First-principles data

1. Al₂Sc₆CN (No. 139), point defect Ge_{Al}, 1/6 substitution: DFT (r2SCAN) length of lattice vector a 6.280 Å, cell parameter along the c axis 8.881 Å, ⟨d_NN⟩ (dopant site, 12-fold coordination) 3.136 Å, volumetric strain based on volume per atom -0.752 %
2. Ti6CuAl (P-6m2), neutral Ti vacancy (site 1 of 2), 24-atom cell: DFT (r2SCAN) electronic DOS in a window of about ±0.4 eV centered on the Fermi energy 1.265 states/eV per atom
3. KRb₂OCl (No. 63), neutral point defect Liᵢ, 30 atoms per supercell: DFT (r2SCAN) maximum host-atom displacement 0.776 Å
4. MnCuIn₂S₄ (No. 121), point defect Zn_{In}, 1/8 substitution: hybrid DFT (HSE06) maximum local spin moment 4.425 μ_B